Compound & Symmetry & System & Functional & Remark & Result & experiment \\
\hline
GaGeLaY & Amm2 & - & DFT (r2SCAN) & - & density 6.034 g/cm³; mean distance to the nearest neighbour 2.871 Å; lattice constant a 4.085 Å; lattice constant b 4.454 Å; lattice constant c 11.20 Å; mean distance from the Ge site to its 2 nearest neighbours 2.635 Å & - \\
Rb4RuO4 & C2/m & +1.12% shear strain between [100] and [010] & r2SCAN+D3(BJ)-ATM & - & net magnetic moment 0.2 μB per atom & - \\
Al$_{3}$AsP$_{2}$ & P-4m2 & P = 4 GPa & DD-RSH-CAM & - & theoretical band gap 2.1 eV & - \\
SeSr$_{3}$Te$_{2}$ & P-3m1 & at the lattice parameters of Ba$_{3}$SeTe$_{2}$ & DFT (LDA) & - & theoretical smallest direct gap 1.738 eV & - \\
CuFeO$_{6}$Sr$_{2}$ & R-3 & - & rev-vdW-DF2 & - & density of states within about 0.2 eV of the Fermi level 0.463 states/eV per atom; spin polarisation near the Fermi level -33.40 %; largest spin moment on one atom 2.353 μB & - \\
27R-CSi & R3m & (0001) plane strained biaxially by +1.6% & DFT (r2SCAN) & - & lattice constant a 3.127 Å; lattice constant c 67.81 Å; density 3.130 g/cm³; mean distance to the nearest neighbour 1.894 Å; shortest distance from Si to its first shell of neighbours 1.891 Å; longest distance from Si to its first shell of neighbours 1.910 Å & unstrained CSi (27R, R3m): a = 3.08, c = 68 Å, density = 3.21 g/cm³ \\
Na2LiNbS4 & P-42m & - & DFT-PBEsol & - & volume 36 Å³ per atom & - \\
AsIn$_{2}$N & P3m1 & (10-10) plane strained biaxially by +3% & WC & - & density of states within about 0.2 eV of the Fermi level 0.201 states/eV per atom & - \\
BiIn$_{6}$Pt$_{3}$ & Cm & - & DFT (r2SCAN) & doubtful: the cell and its end members may not have kept one structure & energy of mixing from In3Bi2 and In3Pt2 in the P-3m1 structure 76.25 meV/atom & - \\
N$_{2}$O$_{2}$Pt & R-3m & - & HSE06+D3 & without LO-TO splitting & highest zone-center phonon frequency 2565 cm⁻¹ & - \\
Cu$_{3}$Ge & Pm-3m & - & vdW-DF3-opt2 & - & formation energy 0.0 eV per atom & - \\
Ge$_{3}$SiVW & Cm & - & rev-vdW-DF2 & - & density of states within about 0.2 eV of the Fermi level 0.376 states/eV per atom & - \\
Hf$_{2}$Si$_{2}$TaZr & Fmm2 & - & PET-OMAD-S (machine-learned potential) & without LO-TO splitting & highest zone-center phonon frequency 361 cm⁻¹ & - \\
BaSr2CaSe4 & P2/m & - & rev-vdW-DF2 & doubtful & mean electron effective mass 0.37 electron masses & - \\
As$_{5}$B$_{2}$Ga$_{2}$In & Imm2 & - & DFT-PBEsol & - & highest zone-centre vibration of the computed cell 596.3 cm⁻¹; energy of mixing from InGa4As5 and InB4As5 in the Imm2 structure 63.79 meV/atom & - \\
Sr2HfSnO6 & C2/m & on the lattice of Sr2TiSnO6 & DD-r2SCANH & - & theoretical band gap 8.0 eV & - \\
rhombohedral graphite (C) & - & (0001) plane strained biaxially by -2.4% & r2SCAN+rVV10 & - & lattice constant a 2.398 Å; lattice constant c 9.966 Å; density 2.410 g/cm³; mean distance to the nearest neighbour 1.385 Å; shortest distance from C to its first shell of neighbours 1.385 Å; longest distance from C to its first shell of neighbours 1.385 Å & unstrained C (3R graphite, R-3m): a = 2.46 Å; unstrained C (hexagonal diamond (lonsdaleite, 2H), P63/mmc): density = 3.52 g/cm³ (theoretical density from lattice constants) \\
B4N3P & Pm & - & PBEsol+D3(BJ) & - & hole mass (harmonic mean over directions) 0.298 m_e & - \\
gamma-MoC & P-6m2 & +2% biaxial strain in the (0001) plane & PET-OMAD-S (machine-learned potential) & - & volume 10 Å³ per atom & - \\
N$_{5}$Nb$_{2}$VZr$_{2}$ & P3m1 & - & hybrid DFT (HSE06) & - & theoretical band gap 0.0 eV & - \\
Cu$_{3}$Si$_{2}$Y & Cmmm & - & DFT-PBEsol & - & bulk modulus 131 GPa & - \\
BaMg$_{5}$P$_{4}$ & P-3m1 & +0.75% axial strain in the [1-100] direction & MACE-MPA-0 (machine-learned potential) & - & energy relative to the unstrained cell 0.163 meV/atom; uniaxial stress, positive in tension 0.316 GPa & - \\
BeMg$_{2}$SeTe$_{3}$Zn & Amm2 & - & hybrid DFT (HSE06) & - & theoretical band gap 2.2 eV & - \\
Al$_{2}$As$_{2}$BSb & Pm & - & hybrid DFT (HSE06) & - & mean distance from the B site to its 4 nearest neighbours 2.243 Å & - \\